Calculated properties

compound & symmetry & system & method & result \\
\hline
Tl$_2$OsTi & F$\bar{4}$3m & - & HSE06 & density of states N(E) averaged over approximately E$_F$ ± 0.2 eV 0.491 states/eV per atom; mean carrier speed at the Fermi energy 3.430 10⁵ m/s \\
Cu$_3$V & Pm$\bar{3}$m & - & HSE06 & density of states N(E) averaged over approximately E$_F$ ± 0.2 eV 0.266 states/eV per atom; spin polarization near the Fermi level -24.39 %; max. atomic spin moment m$_s$ 2.766 μB \\
BiLu$_2$Te & R$\bar{3}$m & - & PBEsol & density of states N(E) averaged over approximately E$_F$ ± 0.2 eV 0.399 states/eV per atom; mean carrier speed at the Fermi energy 6.493 10⁵ m/s; Hill-averaged shear modulus G$_H$ 34.88 GPa; Young's modulus E in the Hill approximation 88.98 GPa; elastic stiffness c11 110.9 GPa; elastic stiffness c12 34.01 GPa \\
In$_2$Au & I4/mcm & - & r2SCAN & density of states N(E) averaged over approximately E$_F$ ± 0.2 eV 0.344 states/eV per atom \\
Ru$_2$MoSc$_3$ & P4/mmm & - & LDA & density of states N(E) averaged over approximately E$_F$ ± 0.2 eV 0.950 states/eV per atom \\
CuZn$_2$Mg$_3$ & Cmmm & at the lattice parameters of Mg$_3$Au$_2$Cu & HSE06 & density of states N(E) averaged over approximately E$_F$ ± 0.2 eV 0.291 states/eV per atom \\
Ga$_3$AsBi$_2$ & P3m1 & at the lattice parameters of Ga$_3$AsSb$_2$ & r2SCAN & density of states N(E) averaged over approximately E$_F$ ± 0.2 eV 0.062 states/eV per atom \\
NbZrHfTe$_6$ & P3m1 & (0001) plane strained biaxially by +1.6% & HSE06 & density of states N(E) averaged over approximately E$_F$ ± 0.2 eV 0.344 states/eV per atom \\
RuCu8 & I4/mmm & at 9 GPa & HISS & density of states N(E) averaged over approximately E$_F$ ± 0.2 eV 0.270 states/eV per atom \\
CuIrHf & Cmcm & - & rev-vdW-DF2 & density of states N(E) averaged over approximately E$_F$ ± 0.2 eV 0.538 states/eV per atom \\
Al$_3$CaSr$_2$ & P4/mmm & at the lattice parameters of Sr$_2$CaMg$_3$ & BLYP & density of states N(E) averaged over approximately E$_F$ ± 0.2 eV 0.690 states/eV per atom \\
CrReB$_2$ & Amm2 & - & AM05 & density of states N(E) averaged over approximately E$_F$ ± 0.2 eV 0.610 states/eV per atom; mean carrier speed at the Fermi energy 4.272 10⁵ m/s \\